Calculated properties

DD-PBE0 on HSE06 geometries gives a substitutional copper impurity in Si (charge -2, spin 1/2, about Cs symmetry, nucleus: Si with 4 Si at 2.36 Å, 7.54 Å from the atom with the most spin, mean of 2 alike) (remark: the isotropic part lacks core polarization) an isotropic HFCC of ²⁹Si of -17.1 MHz and an anisotropic ²⁹Si hyperfine constant b (A∥ = a + 2b) of -2.42 MHz.